Cu2Cr2As3O (space group P4/nmm, tetragonal) by r2SCAN+rVV10 → minimum chromium–oxygen bond distance d_min 1.97 Å, minimum copper–arsenic bond distance d_min 2.39 Å, minimum chromium–arsenic bond distance d_min 2.46 Å, As–As nearest-neighbor distance 2.71 Å